{"formula": "Mn4NH3", "sg": "Pm-3m", "xc": "r²SCAN", "crystallographic density Dx [g cm⁻³]": 6.12, "E_compound − E_competing phases [meV atom⁻¹]": 43, "cohesive energy Ec [eV per atom]": 3.26, "DOS at the Fermi level [per eV per atom]": 0.46}
{"formula": "GeC2Br2", "sg": "P-3m1", "xc": "r²SCAN+D4", "crystallographic density Dx [g cm⁻³]": 3.74, "E_compound − E_competing phases [meV atom⁻¹]": 38, "DOS at the Fermi level [per eV per atom]": 0.01}